PBEsol on HSE06 geometries run on m-HfO2, Cd-for-Hf substitution (CdHf), charge -1, spin 1/2, about C1 symmetry, nucleus: Hf with 7 O at 1.98 to 2.31 Å, 4.69 Å from the atom with the most spin (remark: this charge is never the stable one) finished: ∫(ρ↑ − ρ↓) dV over the atom's Voronoi cell = 0.003 electrons